Calculated properties

GaIn₄As₃P₂ (#160), at 1 GPa by GFN1-xTB (tight binding) → mean atomic volume 25.8 A^3/atom
Sr₄Cu₂N (#139) by GGA-PBEsol → incompressibility 34 GPa
PdTeSe4 (P2/m) by PET-OMAD-S (machine-learned potential) → mean atomic volume 22.2 A^3/atom
Ga₅AlP₄Sb₂ (#25), -1.5% biaxial strain in the (001) plane by MACE-MPA-0 (machine-learned potential) → mean atomic volume 23.1 A^3/atom